Computed values

compound & space group & measured & functional & remark & formation energy [eV per atom] \\
\hline
hexagonal AgCu3Pd6Sr2 & P-6m2 & - & PBEsol & - & -0.33 \\
orthorhombic Mo6W5Ta & Immm & - & vdW-DF3-opt2 & doubtful: it includes the strain energy of another functional's geometry & -0.06 \\
InBiTe2 & R3m & - & r2SCAN+SOC & doubtful: it includes the strain energy of another functional's geometry & -0.20 \\
HfTi7Ta4Fe4 & C2/m & - & r2SCAN & - & -0.02 \\
Pd2FePt3Co2Ni2 & I4mm & - & r2SCAN & doubtful: it includes the strain energy of another functional's geometry & -0.09 \\
stibnite Sb2S3 & Pnma & formation enthalpy -35.7 kcal/mol (291 K) & rev-vdW-DF2 & - & -0.39 \\
monoclinic TaZr2Se6 & C2/m & - & mBEEF & doubtful: it includes the strain energy of another functional's geometry & -1.16 \\
orthorhombic Sc3YGe8 & C222 & - & r2SCAN & - & -0.40 \\
rhombohedral Mo2Si5C7 & R3m & - & MACE-MPA-0 (machine-learned potential) & - & -0.06 \\
cubic SnTa & P2_13 & - & SevenNet-0 (machine-learned potential) & - & 0.07 \\
orthorhombic Ca3SrSi2 & Pmc2_1 & - & PET-OMat-S+D3(BJ) (machine-learned potential) & - & -0.49 \\
tetragonal CoV7 & I4/mmm & - & PBEsol & - & -0.10 \\
orthorhombic GaAlAg2Mg12 & Cmmm & - & r2SCAN & doubtful: it includes the strain energy of another functional's geometry & -0.04 \\
monoclinic Sc3YCNS2 & C2/m & - & PET-OMat-S (machine-learned potential) & - & -1.62 \\
monoclinic Al10Ga2AsP7Sb4 & Cm & - & PET-MAD-S 1.6 (machine-learned potential) & - & -0.45 \\
triclinic Rb4GeO4 & P-1 & - & MS2 & doubtful: it includes the strain energy of another functional's geometry & -1.62 \\